First-principles data

La2S3Se2TeTl3Y (P1) by PBEsol → aggregate compressional wave velocity VP 3.204 km/s, isotropic aggregate VS 1.763 km/s, elastic Debye temperature θD 189.7 K
AuGeO5Ta (C2/c), using the AgGeTaO5 cell parameters by HSE06 → computed lowest direct band-gap energy E_dir 2.622 eV
ordered KIn0.5Ga0.5H2 (Amm2) by r²SCAN → effective mass of electrons 0.14 m₀
InGaAl2P4 (Amm2) by HSE06 → cell volume per atom 21.7 Å³ per atom
Mg3Zn4Te7 (R3m) by r2SCANh+SOC → computed E_gap 2.14 eV
CrFeTa2 (Fm-3m) by r²SCAN (remark: without LO-TO splitting) → highest Γ-point phonon frequency 302 1/cm
Cs2NaAuO (P4/mmm) by PBEsol+D3 → cell volume per atom 29.4 Å³ per atom
calcium hexafluoroplumbate (CaPbF6) (Fm-3m), P = 2 GPa by GW (G0W0 from r2SCAN) → computed E_gap 7.71 eV
VTaP2 (P-3m1) by PET-OMat-S (machine-learned potential) → stiffness matrix element C44 203.6 GPa, Poisson's ratio (Voigt–Reuss–Hill average) 0.226, aggregate compressional wave velocity VP 6.095 km/s, isotropic aggregate VS 3.627 km/s, elastic Debye temperature θD 488.9 K
ZrTa5 (P2/m) by EAM (force field) → highest zone-center phonon frequency of the computed cell 209.8 1/cm
B6Mo2Sc (P6/mmm) by HSE06 → computed E_gap 0.00 eV
VGaF3 (Pm-3m) by SevenNet-0 (machine-learned potential) (remark: doubtful: the cell is unstable against strain in DFT) → incompressibility 75 GPa